At the r²SCAN molecular dynamics level, the recoil ejection of NH from the surface of F- and NH-bearing β-Si₃N₄(0001) (6.0 and 6.0 per nm² respectively) (kick 25° from the outward normal at a random open azimuth to the group NH as a whole, which has 2 N-Si bonds to the surface and whose N lies 1.32 Å below the highest atom, 1.50 nm² cell at 0 K, one trajectory after a recoil of 11.47 eV) shows a magnetic moment summed over the atomic spheres of the NH at 63.46 fs of 1.26 μB.